{"compound": "CsCl-type IrAl(110) with an ordered adlayer of one H atom per primitive surface cell", "system": "1×1 lateral periodicity", "method": "DFT-r2SCAN", "remark": "the layer's order was imposed", "average Ir–H bond length between deposited atoms and the substrate [Å]": 1.61}
{"compound": "H-covered fcc Ir(100), 7.6 H atoms nm⁻², random deposition followed by annealing", "system": "mean over 2 configurations, 118 Å² surface unit cell", "method": "DFT-r2SCAN", "average Ir–H bond length between deposited atoms and the substrate [Å]": 1.79}